DFT results

We ran LAK on r²SCAN geometries on a Ga atom (neighbours O at 1.86, 1.86, 1.97 and 2.01 Å; nearest metal Ga at 2.66 Å; 1.8 Å from the defect) at an O vacancy holding one H (charge 0; as H on metal; the missing O was bonded to 3 Ga; nearest metals Ga at 1.2 Å, Ga at 1.8 Å, Ga at 2.5 Å, Ga at 3.1 Å and Ga at 3.2 Å) in amorphous Ga2O3 (remark: not checked against measurements; a learned potential made the glass; the isotropic part lacks core polarization; this form is never the stable one in HSE06) and found that its ⁶⁹Ga isotropic hyperfine coupling constant is 352 MHz, its smallest-magnitude principal component of the ⁶⁹Ga HFC tensor is 318 MHz, its principal value of A(⁶⁹Ga) with the second-largest magnitude is 324 MHz and its ⁶⁹Ga hyperfine tensor eigenvalue of greatest magnitude is 414 MHz.
When a Ga atom (neighbours O at 1.82, 1.85, 1.87 and 1.87 Å; nearest metal Ga at 3.02 Å; 4.5 Å from the defect) at an O vacancy holding one H (charge 0; as H on metal; the missing O was bonded to 2 Ga and 1 Zn; nearest metals Ga at 1.8 Å, Zn at 2.0 Å, Ga at 2.2 Å, Ga at 2.6 Å and Ga at 2.8 Å) in amorphous Ga-Zn oxide (Ga:Zn = 5:1) is calculated with LAK on r²SCAN geometries (remark: not checked against measurements; a learned potential made the glass; the isotropic part lacks core polarization; this form is never the stable one in HSE06), the ⁶⁹Ga isotropic hyperfine coupling constant is 75.5 MHz, the smallest-magnitude principal component of the ⁶⁹Ga HFC tensor is 73.0 MHz, the principal value of A(⁶⁹Ga) with the second-largest magnitude is 73.1 MHz and the ⁶⁹Ga hyperfine tensor eigenvalue of greatest magnitude is 80.3 MHz.